{"formula": "manganese cobalt gallium nitride Mn₂CoGaN", "sg": "C2/m", "xc": "r²SCAN", "distance between the nearest cobalt and nitrogen atoms [Å]": 1.93, "distance between the nearest manganese and nitrogen atoms [Å]": 1.95, "distance between the nearest manganese and gallium atoms [Å]": 2.69}